DFT results

We ran HSE06 on the (110) surface plane of RhCo4Ga5 (P4/mmm) (thickness t = 4.1 Å) and found that its magnetic moment per atom is 0.64 μ_B/atom. When the Sc(Ti) defect in MgZrTiO5 (Cmc2_1) (substitution level 1/6) is calculated with r²SCAN+D3(BJ)-ATM, the net magnetic moment of the simulation cell (spin only) is 1 μB and the largest single-site spin moment (m_max) is 0.437 μB. We ran HISS on the (001) surface plane of SrHN (Cmcm) (thickness t = 16.3 Å) (remark: doubtful: it includes the strain energy of another functional's geometry) and found that its E_surf is 0.34 J m-2. When the (100) surface plane of Cd2ZnSeTe2 (Cmc2_1) (thickness t = 6.6 Å) is calculated with r²SCAN+D3(BJ)-ATM, the VBM depth below vacuum is 5.75 eV. When the Au(Pd) defect (4-fold site) in Ca2MgPd3As4 (P-4m2) (substitution level 1/12) is calculated with TM, the density of electronic states g(E) within roughly 0.4 eV on either side of the Fermi level is 0.357 states/eV per atom. We ran r²SCAN+SOC on Ca2Au3Ga4Al (C222) and found that its density of electronic states g(E) within roughly 0.4 eV on either side of the Fermi level is 0.389 states/eV per atom. We ran SOGGA11 on Zr2Ti2SeS7 (Cm) and found that its m_h* (harmonic average over directions) is 0.278 mₑ. When the (001) surface plane of ZrP2O7 (Pnnm) (thickness t = 5.4 Å) is calculated with r²SCAN+rVV10, the E_surf is 1.13 J m-2. When the (10-10) surface plane of ScIrGa (P-62m) (thickness t = 18.2 Å) is calculated with r²SCAN+SOC, the E_vac − E_F is 3.54 eV. We ran PBEsol on CuO (I4/m) and found that its E_form is -0.53 eV atom⁻¹. Experiment gives CuO (tenorite, C2/c) a formation enthalpy of -157.3 kJ/mol (298 K). When ordered Si0.5Ge0.4Sn0.1 (C2) is calculated with GFN1-xTB (tight binding), the K_0 is 79 GPa. We ran r2SCAN on the (100) surface plane of YPd3Au4 (I4/mmm) (thickness t = 8.1 Å) (remark: doubtful) and found that its density of electronic states g(E) within roughly 0.2 eV on either side of the Fermi level is 0.333 states/eV per atom. When the (10-11) surface plane of Ru4Rh (P-3m1) (thickness t = 9.3 Å) is calculated with HISS, the density of electronic states g(E) within roughly 0.2 eV on either side of the Fermi level is 0.755 states/eV per atom. We ran PBEsol on the (010) surface plane of RbBa2TaO5 (Immm) (thickness t = 12.9 Å) and found that its E_vac − E_CBM is 2.69 eV. We ran r2SCAN on the Mo(P) defect in CuPN2 (I-42d) (10% Mo doping) (remark: doubtful: differences from other cells or methods may come from unequal k-meshes, smearings or other settings) and found that its largest single-site spin moment (m_max) is 0.581 μB. When the (11-20) surface plane of In3PSb2 (P-3m1) (thickness t = 4.0 Å) is calculated with PBEsol, the E_vac − E_F is 4.31 eV. We ran vdW-DF-C09 on the (11-20) surface plane of V2IrC (P6_3/mmc) (thickness t = 5.6 Å) and found that its E_vac − E_F is 4.05 eV. When the O(N) defect (site 4 of 4) in Ti5Ta3N4 (P4mm) (substitution level 1/16) is calculated with r2SCAN, the cell length a is 3.064 Å, the unit-cell edge length c is 16.09 Å, the average distance from the dopant site to its 6 nearest neighbors is 2.267 Å and the volumetric strain based on volume per atom is 0.000 %. When the (110) surface plane of Mg3RhCu2 (P4/mmm) (thickness t = 4.4 Å) is calculated with PET-OMAD-S (machine-learned potential), the E_surf is 1.14 J m-2. When the Be(Cu) defect in Cu2Al3 (P-3m1) (substitution level 1/12) is calculated with BEEF-vdW, the density of electronic states g(E) within roughly 0.4 eV on either side of the Fermi level is 0.278 states/eV per atom. When PbAt2 (R-3m) is calculated with LDA, the theoretical E_g is 1.41 eV. We ran HSE06 on MgCd2Zn2S5 (Cm) and found that its E_form is -1.01 eV atom⁻¹. When the (010) surface of NaLiTe (Pnma) (9.1 Å film) is calculated with MACE-MPA-0 (machine-learned potential), the E_surf is 0.40 J m-2. We ran TPSS on the (100) surface plane of RbAu2AsS4 (I222) (thickness t = 9.3 Å) and found that its VBM depth below vacuum is 5.49 eV.